First-principles data

[transition-state theory on r2SCAN+rVV10] amorphous Si₃N₄ with 4.3×10¹⁴ cm⁻² NH₂ and 4.3×10¹⁴ cm⁻² NH, reaction [C5H7O2]* + Hf(MeCp)2Me(OMe) → Me* + [C5H7O2]Hf(MeCp)2(OMe) (Hf(MeCp)2Me(OMe) = methoxo(methyl)bis(methylcyclopentadienyl)hafnium) at a full inhibitor layer of acetylacetone (enol) (bound by Hacac + NH2* → C5H7O2* + NH3; 3.4 per nm²), less one molecule per cell,, lateral cell area 1.16 nm², under 10 Pa of gas (remark: not checked against measurements; a higher saddle may lie on the way; an unconfirmed saddle; its edge-sharing tetrahedra may be unusually reactive; one patch of a glass that a learned potential made; the slab has a lower form; with estimated vibrations): log10 of the prefactor of the reaction from the adsorbed state in s⁻¹ at 250 °C = 9.8, log10 of the forward rate constant from the adsorbed state (s⁻¹) at 250 °C = -22.8
[rev-vdW-DF2] Mo((CH3)3CN)2(N(CH3)2)2 adsorbed on Mo(110) precovered with 9.1 NH per nm², cell cross-section 1.75 nm^2 (remark: this method missed its lab check on clean surfaces; it may split as it lands; it binds differently on the clean surface): change in adsorption energy relative to the clean surface (positive = weaker binding) = 3.64 eV
[RPBE-D3//r2SCAN+rVV10] SiH(NMe2)3 adsorbed on hydroxylated monoclinic ZrO2(-111), with 4.5 bridging OH per nm², molecular adsorbate, areal density 0.75 nm⁻² (remark: not checked against measurements; a bond of the surface opens): Ead (negative values indicate attraction to the surface) = -1.26 eV
[ωB97X-D3(BJ)] gaseous SnH2I⁻, singlet, anion of: dihydridoiodotin: Sn Hirshfeld charge = -0.19 e, Hirshfeld partial charge on each hydrogen atom = -0.18 e, I Hirshfeld charge = -0.45 e
[PBE0-D3(BJ)//ωB97X-D3(BJ)] dissociative electron attachment to gas-phase TaFCl₃ yielding TaFCl₂⁻ + Cl (remark: not checked against measurements): thermochemical threshold at 0 K = 3.20 eV
[ωB97M-V/SMD//B3LYP-D4] the first transition state in the aqueous cleavage of the Si-N bond of Si(NH2)3-NHSi(OH)3 (a cluster model of silicon nitride) by water, 3 further explicit waters, in pure water, associative path; at this point: Si-O forms and H transfer: Si–N(leaving group) Wiberg bond index = 0.77, intrinsic atomic orbital partial charge on the central silicon atom = 1.73 e, IAO partial charge of the leaving nitrogen atom = -1.23 e, forming-bond Si–O Wiberg index = 0.19
[PBEsol] Rh (Fm-3m), randomly placed interstitial O atoms, 12.0 per 100 lattice sites: electronic density of states at the Fermi energy, N(EF) = 1.3 states/(eV atom)
[r2SCAN+rVV10] NbCl₅ on clean NiAl(110), molecular adsorbate, areal density 1.08 nm⁻²: shortest Nb(adsorbate)-Ni(surface) bond length = 2.47 angstrom, shortest Cl(adsorbate)-Al(surface) bond length = 2.32 angstrom, largest change in Nb-Cl bond length on adsorption = 0.260 angstrom
[RPBE on r2SCAN geometries] F-terminated Si(100)-(2×1) (one F per dimer atom), one impact of a neutral 35 eV Ar atom, incident along the normal, aimed at a point 0.1 Å from the highest Si atom, on a line that passes 0.59 Å from F 1.5 Å above the top and 0.10 Å from Si at the top, slab at 0 K, at the moment of the greatest force on the projectile (remark: not checked against measurements; one trajectory, not a mean): E_pot − E_pot(slab at rest, projectile at ∞) = 11.83 eV
[DD-PBE0] N on O's site in amorphous In-Zn oxide (In:Zn = 1:2), at an O site originally bonded to Zn at 2.02 Å, Zn at 2.04 Å, In at 2.09 Å, In at 2.16 Å, Fermi level at the conduction band minimum, against ½N2 and ½O2 (remark: a learned potential made the glass; not checked against measurements, and a related check on crystals missed; a single hole may be bound too weakly; one site in one model): energy required to form the defect in charge state 0 = 4.87 eV
[HISS] F_O defect in a-In-Ga-Zn-O with a cation ratio of In:Ga:Zn = 1:3:6, Fermi level at the conduction band edge, reference states ½F₂ and ½O₂, oxygen site with original nearest neighbors Ga (1.83 Å) and Zn (1.94, 1.94, 2.40 Å) (remark: a learned potential made the glass; not checked against measurements; one site in one model): energy required to form the defect in charge state +1 = -0.10 eV, energy required to form the defect in charge state -1 = 0.41 eV
[r2SCAN+rVV10] fluorinated α-Al2O3(0001), with 5.1 terminal F and 5.1 bridging F per nm², etch step *AlF2 + HF(g) → *AlF2-F + H (on 1 O) (HF splitting its H-F bond), supercell cross-section 1.37 nm² (remark: not checked against measurements): adsorption energy E_ads before reaction (negative = exothermic) = -0.92 eV
[scalar-relativistic r2SCAN] isolated neutral Ru–I diatomic system, lowest electronic state found, interaction energy divided by the bare nuclear Coulomb repulsion (remark: not checked against measurements): Coulomb screening function at an internuclear distance of 1.4 Å = 0.00199, Coulomb screening function at an internuclear distance of 1.5 Å = 0.00135, Coulomb screening function at an internuclear distance of 1.6 Å = 0.000885, Coulomb screening function at an internuclear distance of 1.8 Å = 0.000302, Coulomb screening function at an internuclear distance of 2 Å = 3.96e-06, Coulomb screening function at an internuclear distance of 2.2 Å = -0.000141
[ωB97M-V//ωB97X-D3(BJ)] gas-phase dissociation TaF5(NMe3)⁻ → TaF5⁻ + NMe3 (remark: not checked against measurements): dissociation energy at 0 K = 0.80 eV
[HSE06] H_i in a-Ga-Zn-O (Ga:Zn = 1:1), site-averaged (6 sites) with 1 Ga + 1 Zn in the surrounding shell (remark: a learned potential made the glass; probably too shallow; leaves out levels buried in the valence band): filled H KS level vs. CBM, -1 charge state = -2.40 eV
[r2SCAN] H_i in a-In-Ga-O (In:Ga = 1:2), charge: +1, geometry: hydroxyl, O–Ga: 1.87 Å, O–In: 2.18 Å, H to next O: 1.59 Å (remark: a learned potential made the glass; this method's wavenumbers just missed their lab check): ν_O-H (harmonic) = 3270 cm^-1, interatomic distance of the O–H bond = 0.984 angstrom, Bader atomic charge of H = 0.63 e
[PBE0-D3(BJ)//ωB97X-D3(BJ)] dissociation of GeH₂Cl₂ into GeH₂Cl and Cl in the gas phase (remark: not checked against measurements): D_0 = 4.04 eV
[PBE0-D3(BJ)] gas-phase reaction Ge(NEt2)2 → GeH(NEt2) + EtN=CHMe: modulus of the imaginary harmonic frequency of the transition structure = 666 cm^-1, interatomic distance between carbon and hydrogen in the transition state, for the bond that breaks = 1.689 angstrom, interatomic distance between germanium and nitrogen in the transition state, for the bond that breaks = 2.099 angstrom, internuclear distance of the partially formed Ge-H bond in the activated complex = 1.693 angstrom
[transition-state theory on r2SCAN+rVV10] clean W(110) surface, Hf(NO3)4 adsorbed on a full inhibitor layer of acetylacetone (enol) (bound by Hacac → C5H7O2* + ½ H2; 2.7 per nm²), simulation cell cross-section 1.48 nm² (remark: not checked against measurements; with estimated vibrations): Arrhenius parameter Ea of molecular desorption at 250 °C = 0.71 eV, log10(A_des / s⁻¹) for molecular desorption at 250 °C = 17.7, log10(k_des/s⁻¹) for molecular desorption at 150 °C = 9.1, log10(k_des/s⁻¹) for molecular desorption at 250 °C = 10.8, log10(k_des/s⁻¹) for molecular desorption at 350 °C = 11.9
[r2SCAN] 4H-SiC, P-on-Si substitution (P_Si), 4H host, defect of charge +1 at the Si site having 4 C atoms between 1.88 and 1.89 Å away: ⟨q_Bader⟩ over 4 C atoms at 1.8 Å from the defect centre = -2.47 e, ⟨q_Bader⟩ over 11 Si atoms at 3.1 Å from the defect centre = 2.73 e
[ωB97X-D3(BJ)] gaseous ZrF4(NMe3)⁻, doublet, anion of: tetrafluoro(trimethylamine)zirconium (remark: the ion is at best metastable): Zr Hirshfeld charge = 0.44 e, Hirshfeld q_min(F) = -0.37 e, max. Hirshfeld charge on one F atom = -0.36 e, Hirshfeld charge on the trimethylamine ligand = 0.01 e, Hirshfeld spin population on the Zr atom = 0.82, lowest Hirshfeld spin population (Nα − Nβ) on one F atom = 0.02
[RPBE//rev-vdW-DF2] reaction 2 Ni(EtCp)2(g) + 3 Al(CH3)3(g) → Ni2Al3(s) + 4 cyclo[C(CHCH3)CHCHCHCH](g) + 9/2 C2H4(g) + 13/2 H2(g) (remark: this method missed its lab check, putting depositions too far uphill): reaction energy (electronic) = 3.74 eV, free energy change of the reaction at 200 °C, 1 bar of each gas = -3.06 eV, free energy change of the reaction at 300 °C, 1 bar of each gas = -4.20 eV, free energy change of the reaction at 400 °C, 1 bar of each gas = -5.35 eV
[r2SCAN+rVV10] tetragonal (P42/nmc) HfO2 with Gd on 12.5% of the cation sites and compensating vacancies on 3.12% of the O sites, stress-free, one quasi-random Hf28Gd4O62 cell (remark: not checked against measurements; the tetragonal cell is distorted, and is tetragonal only on average): minimum pseudocubic lattice parameter = 5.114 angstrom, length of the middle pseudocubic axis = 5.118 angstrom, longest pseudocubic lattice parameter = 5.137 angstrom
[ωB97M-V//ωB97X-D3(BJ)] gas-phase dissociation Si(NMe2)3(NEtMe)⁺ → Si(NMe2)3⁺ + NEtMe (remark: not checked against measurements): dissociation energy at 0 K = 1.84 eV